When tetragonal CsK2CdI5 in I4/mcm, no. 140 is calculated with r²SCAN+rVV10, the E_form is -1.39 eV per atom.
When Li2O3(O2) in Pmn21 is calculated with r²SCAN, the E_form is -0.77 eV per atom.
We ran r²SCAN+rVV10 on monoclinic Sb2C6AsF9 in Pm, no. 6 and found that its E_form is -1.59 eV per atom.
We ran r²SCAN on cubic Pa6Rh16Si7 in Fm-3m, no. 225 and found that its E_form is -0.98 eV per atom.